First-principles data

| compound | space group | case | method | remark | result |
|---|---|---|---|---|---|
| Ga4PAs2Bi | P-4m2 | - | TASK | - | computed band gap 0.5 eV |
| ScPt5Si | P4/mmm, #123 | - | optB86b-vdW | - | density of states within about 0.4 eV of the Fermi level 0.349 states/eV per atom |
| Rh3Pt | Pm-3m | Au substituting for Rh, 1 in 24 | PBEsol+DMFT | - | largest lasting moment of a d shell in the paramagnet 0.199 μB; largest instantaneous moment of a d shell 1.320 μB |
| LiBaSr3B3N6 | R-3m, #166 | - | DFT (r2SCAN) | - | hole mass (harmonic mean over directions) 0.790 m_e |
| Y6P3TeSe2 | P-1, #2 | bromine incorporated on the selenium sublattice, 1 in 6 | SCAN+rVV10 | - | density of states within about 0.4 eV of the Fermi level 0.333 states/eV per atom |
| NiAl2O4 | I41/amd | Rh substituting for Al, 1 in 8 | DFT (PBEsol) | - | substitution energy 5.5 eV |
| BaMgAsH | P3m1, #156 | - | PBEsol+D3 | - | computed band gap 1.6 eV |
| CuB2C8N8 | - | neutral missing carbon atom (site 1 of 3) in a sheet, 19-atom cell | hybrid DFT (HSE06) | - | height between the outermost atoms 8.663 Å; mean outward shift of the defect site's first shell of neighbours -1.140 Å; largest shift of a host atom 1.140 Å |
| Ag5InSn | C2/c, #15 | aluminum incorporated on the indium sublattice, 1 in 4 | MACE-MPA-0 (machine-learned potential) | - | substitution energy 0.0 eV |
| Ti4NiC2 | Cmcm, #63 | aluminum incorporated on the nickel sublattice, 1 in 6 | HISS | - | density of states within about 0.4 eV of the Fermi level 0.349 states/eV per atom |
| WMoSi2 | P4mm, #99 | tantalum incorporated on the molybdenum sublattice, 1 in 8 | hybrid DFT (HSE06) | - | density of states within about 0.4 eV of the Fermi level 0.250 states/eV per atom |
| Ag7In2Ga2Sn | Cmmm, #65 | platinum incorporated on the silver sublattice (next to 8 Ag and 4 Sn), 1 in 14 | DFT (LDA) | doubtful: it includes the strain energy of another functional's geometry | substitution energy -0.4 eV |
| Ti2NbVSi4 | Pmmm, #47 | lead incorporated on the titanium sublattice (next to 4 Nb and 8 Si), 12.5% Pb | DFT (r2SCAN) | - | density of states within about 0.4 eV of the Fermi level 0.506 states/eV per atom |
| Nb2Co3Sn | P63/mmc | (10-10) surface, 4.3 Å film | DFT (PBEsol) | - | computed band gap 0.0 eV |
| NiCuF6 | R-3, #148 | (11-20) face, 4.9 Å film | HSEsol | - | largest spin moment on one atom 2.166 μB |
| TiNb4C4 | I4/m, #87 | - | r²SCAN+D3(BJ) | - | density of states within about 0.4 eV of the Fermi level 0.401 states/eV per atom |